First-principles data

Al2In4B2Sb3As5 (space group Amm2) by r²SCAN → ΔEf -0.1 eV per atom
SrMnNO2 (space group P4/mmm) by GGA-PBE → ΔEf -1.5 eV per atom
ReMoTe4 (space group P-6m2) by DFT-LDA → ΔEf -0.1 eV per atom
NiPtSi (space group P3m1) by DFT-LDA (remark: doubtful: it includes the strain energy of another functional's geometry) → ΔEf -0.5 eV per atom
Ni3Pt3CoPd (space group Pmm2) by GGA-PBE → ΔEf -0.1 eV per atom
GeSiCSn (space group Pmm2) by GGA-PBEsol → ΔEf 0.4 eV per atom
FeCoLa2O6 (space group Fm-3m) by GGA-PBEsol (remark: doubtful: it includes the strain energy of another functional's geometry) → ΔEf -2.4 eV per atom
TlLa2 (space group P6_3/mmc) by PET-OMAD-S (machine-learned potential) → ΔEf -0.4 eV per atom
ZrSi5Ge6 (space group P3m1) by GGA-PBEsol → ΔEf 0.1 eV per atom
CuInF2Cl2 (space group P4mm) by DFT-LDA (remark: doubtful: it relaxed to a cell whose proportions differ from the given one's by over 8%) → ΔEf -1.5 eV per atom
Al4Cu3Ni (space group P4/mmm) by vdW-DF-C09 (remark: doubtful: it includes the strain energy of another functional's geometry) → ΔEf -0.3 eV per atom
CuNiIr (space group P3m1) by GGA-PBE → ΔEf 0.1 eV per atom
NiTiSb (space group F-43m) by MACE-MPA-0 (machine-learned potential) → ΔEf -0.6 eV per atom
AlMo6Ge (space group Pm-3) by PET-MAD-S 1.6 (machine-learned potential) → ΔEf -0.2 eV per atom
Pt2ZrSeTe5 (space group P3m1) by GGA-PBE (remark: doubtful: it includes the strain energy of another functional's geometry) → ΔEf -0.6 eV per atom
Al2Nb (space group Fddd) by AM05 (remark: doubtful: it includes the strain energy of another functional's geometry) → ΔEf -0.1 eV per atom
CdSnMgO3 (space group Pmm2) by r²SCAN → ΔEf -1.7 eV per atom
Ti2NF2Br (space group Pmmm) by GGA-PBEsol → ΔEf -2.3 eV per atom
LuYSi2O7 (space group C2) by LAK (remark: doubtful: it includes the strain energy of another functional's geometry) → ΔEf -3.6 eV per atom
CrEu3C3 (space group P6_3/m) by PBE+U → ΔEf 0.3 eV per atom
monoclinic Cu2GeS3 by SevenNet-0 (machine-learned potential) → ΔEf -0.3 eV per atom [experiment: formation enthalpy -0.3691 eV/atom (298 K, EMF)]
LaGe2NbO6 (space group Amm2) by SevenNet-0+D3(BJ) (machine-learned potential) → ΔEf -2.2 eV per atom
ordered In0.5Ga0.5S0.5Se0.5 (space group P3m1) by PBE+D3(BJ) → ΔEf -0.6 eV per atom
Ni6CoMn (space group C2/m) by GGA-PBEsol (remark: doubtful: it includes the strain energy of another functional's geometry) → ΔEf 0.0 eV per atom
Sc2PbSnO6 (space group R-3) by LAK (remark: doubtful: it includes the strain energy of another functional's geometry) → ΔEf -2.7 eV per atom
W2TaCN2 (space group P3m1) by GGA-PBE → ΔEf -0.4 eV per atom
As2YB3N6 (space group P3m1) by DFT-LDA (remark: doubtful: it includes the strain energy of another functional's geometry) → ΔEf -0.2 eV per atom
Sc2BaB2O7 (space group R32) by r2SCAN+rVV10 → ΔEf -3.2 eV per atom
WReSe2Te2 (space group P3m1) by PBE+rVV10L → ΔEf -0.1 eV per atom
Pd3Cu3Sn2 (space group Pmm2) by SCAN (remark: doubtful: it includes the strain energy of another functional's geometry) → ΔEf -0.3 eV per atom
ordered Sc0.5Al0.5N (space group P3m1) by PET-OMat-S (machine-learned potential) → ΔEf -1.5 eV per atom
BiNbSe4 (space group Cmmm) by RPBE (remark: doubtful: it includes the strain energy of another functional's geometry) → ΔEf -0.3 eV per atom